DFT results

DFT-PBE run on monoclinic ZnAl in Cm, +1% biaxial strain parallel to (001), zero out-of-plane strain finished: calculated Eg = 0.00 eV
DFT-r2SCAN run on orthorhombic NbCd in Pmma, under biaxial strain of -0.5% in the (001) plane finished: calculated Eg = 0.00 eV
DFT-r2SCAN run on hexagonal TiMoN2 in P-6m2, -1.5% biaxial strain parallel to (0001), zero out-of-plane strain finished: calculated Eg = 0.00 eV
DFT-PBEsol run on trigonal GeSi5C6 in P3m1, under uniaxial strain of +1.5% in the [11-20] direction finished: calculated Eg = 1.42 eV